Formula & Symmetry & Case & Functional & Calculated gap between filled and empty levels [eV] & Net spin moment of the cell [μB] & Largest spin moment on one atom [μB] \\
\hline
LuSi$_{2}$NbO$_{8}$ & I$\bar{4}$ & neutral missing Si atom (v$_\text{Si}$) (site 2 of 2), 48-atom supercell & DD-r2SCANH & 3.538 & 4 & 0.823 \\